{"compound": "cubic boron monoarsenide", "space_group": "F-43m, #216", "system": "bismuth-on-arsenic substitution (BiAs)", "method": "hybrid DFT (HSE06)", "distance from the Bi atom to its nearest neighbour, B (charge 0) [Å]": 2.23, "displacement of the Bi atom from the lattice site (charge 0) [Å]": 0.01}
{"compound": "amorphous In-Ga-Zn-O (In:Ga:Zn = 10:1:1)", "system": "O atom (bonded to 1 In and 2 Ga; 2.76 Å from the defect) at an O vacancy holding two H (charge +2; as one H on metal and a hydroxyl; the missing O was bonded to 2 Ga and 1 Zn; nearest metals Ga at 1.8 Å, Zn at 1.9 Å, Ga at 2.8 Å, Ga at 3.2 Å and In at 3.5 Å)", "method": "DFT (r2SCAN)", "remark": "not checked against measurements; a learned potential made the glass; without the cell's charged background, about 0.2 eV higher per unit of positive charge; with the core hole its sign may differ", "initial-state O 1s binding-energy shift (relative to its element's mean in the defect-free film) [eV]": -0.14, "initial-state O 1s binding-energy shift (relative to the same atom without the defect) [eV]": -0.09}
{"compound": "InMe3 adsorbed on β-Si3N4(0001) with 6.0 Cl and 6.0 NH per nm²", "system": "coverage 0.67 per nm², reacted: split into InC2H6Cl (with Cl from the surface, unbound) and CH3 (on Si), 1 In-C bond opened", "method": "rev-vdW-DF2//r2SCAN+rVV10", "remark": "not checked against measurements; other products may be lower", "reactive adsorption energy from the gas (negative if exothermic) [eV]": -1.23}
{"compound": "NH₂- and H-passivated Si(100)-2×1 (one of each per dimer, NH₂ lining one side of the row and H the other)", "system": "S atom (in F4S, which has no bond to the surface; bonded to 4 F) of reacted SF6 (split into F4S (with no bond to the surface) and 2 × F (on Si)), adsorbed at an areal density of 0.85/nm²", "method": "r2SCAN ΔSCF on r2SCAN+rVV10 geometries", "remark": "not checked against measurements; other products may be lower", "initial-state part of the S 2p3/2 shift (relative to S bonded to 6 F in gaseous SF6) [eV]": -3.96}
{"compound": "HfZrO4", "space_group": "Pc", "system": "Ga on Hf's site next to Sr on Hf's site, polar orthorhombic phase, Hf and Zr in alternate (001) planes, charge -3, atom: Ga with 5 O at 1.89 to 2.28 Å, part of the defect", "method": "HSE06 ΔSCF on r2SCAN geometries", "remark": "such values missed their lab check, which had only other elements", "core-level Ga 2p binding-energy shift (relative to Ga on Hf's site at charge -1) [eV]": -0.27}
{"compound": "reaction Ir(Me-amd)(CO)2* → Ir(CO)2* + Me-amd* on Ir(111) precovered with 23.0 B per nm²", "system": "1.61 nm² cell, Me-amd: N,N'-dimethylacetamidinate", "method": "harmonic transition-state theory on rev-vdW-DF2", "remark": "this method missed its lab check on clean surfaces' barriers; the layer has a lower arrangement that the search missed; the barrier may be far too high, as the path may not begin at the reactant's lowest pose; the search may have missed a lower arrangement of the layer; DFT didn't follow the whole path; may be too fast, as any rise to the separated fragments isn't counted", "log10 of the forward rate constant in s⁻¹ (200 °C)": 1.1, "log10 of the forward rate constant in s⁻¹ (300 °C)": 3.2, "log10 of the forward rate constant in s⁻¹ (400 °C)": 4.6, "log10 of the reaction probability per collision from the gas (300 °C)": 0.0}
{"compound": "SiH3 adsorbed on Si-terminated MnP-type RhSi(011) (axes b < a < c) precovered with 4.4 PF3 per nm²", "system": "slab area 1.58 × 10⁻¹⁴ cm² per cell", "method": "rev-vdW-DF2", "net Bader charge on the adsorbate [e]": 0.10, "work function change on adsorption [eV]": -0.10, "highest harmonic wavenumber of the adsorbate [cm-1]": 2200}
{"compound": "TiRu", "space_group": "Pm-3m, #221", "system": "zinc diffusion by exchange with a vacancy, Ru sublattice, paired with V_Ru, rich limits at the elemental references or the onset of spontaneous vacancy formation, other compounds not considered", "method": "DFT (r2SCAN)", "remark": "this method missed its lab check; an upper bound; diffusion in real samples may be far faster", "activation energy of diffusion with equilibrium vacancies (Ru-rich) [eV]": 7.05, "activation energy of diffusion with equilibrium vacancies (Ti-rich) [eV]": 5.36}
{"compound": "Au(C₂H₄NO₂)(OH)⁻ (aq)", "system": "linear, singlet, ligand bound by 1 amine N; ligand, in any protonation state: glycinate", "method": "ωB97M-V/SMD//B3LYP-D4 with no outer waters", "intrinsic atomic orbital charge on Au [e]": 0.44, "intrinsic atomic orbital charge on the glycinate ligand [e]": -0.74, "intrinsic atomic orbital charge on the hydroxide ligand [e]": -0.70, "intrinsic atomic orbital charge on the most positive H [e]": 0.378}
{"compound": "H_i in amorphous Ga₂O₃", "system": "sample #5, 180 atoms", "method": "HSE06 (relaxed in HSE06) + transition-state theory with r2SCAN prefactors", "remark": "a learned potential made the glass; the activation energy is too high, to judge by measurements", "log10 of the defect's diffusivity in cm²/s (at 100 °C, Fermi level at the conduction band minimum, with trapping at charge -1)": -24.4, "log10 of the defect's diffusivity in cm²/s (at 200 °C, Fermi level at the conduction band minimum, with trapping at charge -1)": -19.4, "log10 of the defect's diffusivity in cm²/s (at 300 °C, Fermi level at the conduction band minimum, with trapping at charge -1)": -16.1, "log10 of the defect's diffusivity in cm²/s (at 400 °C, Fermi level at the conduction band minimum, with trapping at charge -1)": -13.8}
{"compound": "CH₃CH(CH₃)OH(ads) → CH₃CH(CH₂)OH(ads) + H(ads) on Ru(0001) at a PF₃ precoverage of 2.9 nm⁻²", "system": "slab area 1.02 × 10⁻¹⁴ cm² per cell", "method": "rev-vdW-DF2", "remark": "this method missed its lab check on clean surfaces' barriers; any barrier to entering the layer is left out", "energy of the transition state relative to the gas-phase reactant [eV]": -0.51}
{"compound": "a-GaZnO (Ga:Zn = 2:1)", "system": "Zn atom (neighbours O at 1.87, 1.95, 1.97 and 2.04 Å; nearest metal Ga at 2.95 Å; 4.42 Å from the defect) at an O vacancy holding one H (charge 0; as H on metal; the missing O was bonded to 3 Ga; nearest metals Ga at 1.7 Å, Ga at 2.0 Å, Ga at 2.0 Å, Zn at 3.5 Å and Ga at 3.5 Å)", "method": "HSE06 on r2SCAN geometries", "remark": "a learned potential made the glass; this form is never the stable one in HSE06", "net s spin on the atom (in its PAW sphere) [electrons]": 0.004, "net p spin on the atom (in its PAW sphere) [electrons]": 0.003, "net d spin on the atom (in its PAW sphere) [electrons]": 0.001}